| Formula | Space group | Case | Functional | Remark | Result |
|---|---|---|---|---|---|
| tetragonal BaNb₄O₆ (barium niobium oxide) | P4/mmm, no. 123 | B substitutional on O (B_O) (6-fold site), 1 of 24 replaced | DFT (r2SCAN) | - | substitution energy 7.1 eV |
| orthorhombic USSe | Pnma, no. 62 | - | DFT (PBEsol) | - | formation energy -1.3 eV/atom |
| tetragonal CaRu₂C₂ (calcium ruthenium carbide) | I4/mmm, no. 139 | (100)-oriented surface, 7.5 Å thin film | DFT (r2SCAN) | - | surface energy 1.5 J/m2 |
| In3TeSeS2 | P-1 | - | PET-OMat-S (machine-learned potential) | - | formation energy -0.4 eV/atom |
| tetragonal CuCo₂Te₄ (copper cobalt telluride) | I4₁/amd, no. 141 | - | hybrid DFT (HSE06) | - | density of states within about 0.4 eV of the Fermi level 0.243 states/eV per atom |
| trigonal TaTi₂O₆ (tantalum titanium oxide) | P3̄1m, no. 162 | - | DFT (r2SCAN) | - | volume 11 Å³/atom |
| SnPtO4 | - | sheet | hybrid DFT (HSE06) | - | electron affinity 4.7 eV |
| Cr₃Pd₂ intermetallic | - | (110) slab, roughly 8 Å in thickness, outermost Cr sites occupied by Ta | vdW-DF-C09 | - | work function 4.4 eV |
| FeRh2Al3 | P4/mmm | - | DFT (PBEsol) | - | formation energy -0.9 eV/atom |
| orthorhombic CaAuInGa intermetallic | Cmc2₁, no. 36 | - | DFT (PBEsol) | - | volume 21 Å³/atom |
| triclinic In₆P₂As₃Sb | P1, no. 1 | Se substitutional on P (Se_P) (site 1 of 2), 1 of 4 replaced | DFT (r2SCAN) | doubtful | substitution energy -0.1 eV |
| CaScCuSe3 | Cmcm | Pt substituting for Cu, 1 in 6 | DFT (PBEsol) | - | substitution energy 0.8 eV |
| Rb2RuCl5Br | I4mm | (100) surface, 10.6 Å film | WC | - | density of states within about 0.2 eV of the Fermi level 0.739 states/eV per atom; spin polarisation near the Fermi level -99.99 %; largest spin moment on one atom 1.447 μB |
| monoclinic Ga₂TeS | Cm, no. 8 | Zn substitutional on Ga (Zn_Ga) (site 1 of 6), 1 of 18 replaced | r²SCAN+D3(BJ) | doubtful: the k-mesh, or the interpolation on it, may be too coarse | mean distance from the doped site to its 4 nearest neighbours 2.376 Å |
| monoclinic Zr₂Ti₂TeSe₄S₃ | Pm, no. 6 | - | r²SCAN+D3(BJ) | - | density of states within about 0.4 eV of the Fermi level 0.238 states/eV per atom; energy of mixing from ZrTiSe2S2 and ZrTiTe2Se2 in the P2/m structure 3.220 meV/atom |
| MgCd2STe2 | Cm | - | DFT (r2SCAN) | - | lattice constant a 14.72 Å; lattice constant b 4.458 Å; lattice constant c 6.247 Å |
| tetragonal Rb₂HgO₂ (rubidium mercury oxide) | I4/mmm, no. 139 | (110)-oriented surface, 5.8 Å thin film | DFT (PBEsol) | - | electron affinity 1.5 eV |
| orthorhombic Ga₃Al₃P₂As₄ | Pmm2, no. 25 | Sn substitutional on Ga (Sn_Ga) (next to 3 As and 1 P), 1 of 6 replaced | DFT (r2SCAN) | - | substitution energy 1.9 eV |
| trigonal In₃Al₃N₂As₄ | P3m1, no. 156 | neutral In vacancy (V_In) (next to 3 N), relative to the pure elements, supercell of 36 atoms | DFT (PBEsol) | - | formation energy 3.8 eV |
| stannite Cu₂CdSiTe₄(100) | I4̄2m, no. 121 | 9.1 Å thin film | DFT (PBEsol) | doubtful: the cells may differ in a second way, such as a distortion that only some of them made, so their differences needn't come from the stated change | surface energy 0.7 J/m2 |
| orthorhombic Sc₈Si₄CN | Cmmm, no. 65 | - | MACE-MPA-0 (machine-learned potential) | - | transverse speed of sound in a polycrystal 4.231 km/s; elastic Debye temperature 533.1 K |
| trigonal Cd₅ZnS₂Se₄(101̄0) | P31m, no. 157 | 12.6 Å thin film | Stillinger-Weber (force field) | - | surface energy 0.9 J/m2 |
| monoclinic Pd₂AsTe | P2₁/c, no. 14 | - | hybrid DFT (HSE06) | - | density of states within about 0.4 eV of the Fermi level 0.379 states/eV per atom |
| orthorhombic CrMo₃C₂ (chromium molybdenum carbide) | Fmm2, no. 42 | - | DFT (PBEsol) | - | theoretical band gap 0.0 eV |
| YSc4AlN6 | C2/m | (100) surface, 14.2 Å film | HISS | - | electron affinity 2.3 eV |
| CdZnS2 | Cm | neutral Cd vacancy (site 2 of 2), 32-atom cell | r²SCAN+rVV10 | doubtful: the moment doesn't fit the electron count, so bands are partly filled on this k-mesh | net spin moment of the cell 1.74 μB; largest spin moment on one atom 0.244 μB |
| Sc2PdGa3 | P63/mmc | (10-10) surface, 4.6 Å film | DFT (PBEsol) | - | density of states within about 0.2 eV of the Fermi level 1.014 states/eV per atom |
| tetragonal Ca₂CuSb (calcium copper antimonide) | I4/mmm, no. 139 | - | optB88-vdW | - | volume 25 Å³/atom |
| tetragonal CaPt₄Si₂ (calcium platinum silicide) | P4₂/mnm, no. 136 | neutral Pt vacancy (V_Pt), relative to the pure elements, supercell of 28 atoms | DFT (PBEsol) | - | formation energy 1.7 eV |
| rhombohedral SrPd₂Ga intermetallic | R3̄m, no. 166 | neutral Ga vacancy (V_Ga) (site 1 of 2), 48-atom supercell | DFT (r2SCAN) | - | density of states within about 0.4 eV of the Fermi level 0.389 states/eV per atom |
| Nb5VW4 | P4/mmm | (101) surface, 12.5 Å film | DFT (r2SCAN) | - | density of states within about 0.2 eV of the Fermi level 0.939 states/eV per atom |
| hexagonal Nb₂Mo₃N₅ (niobium molybdenum nitride) | P6̄m2, no. 187 | C substitutional on N (C_N) (site 3 of 3), 1 of 20 replaced | hybrid DFT (HSE06) | - | substitution energy -0.5 eV |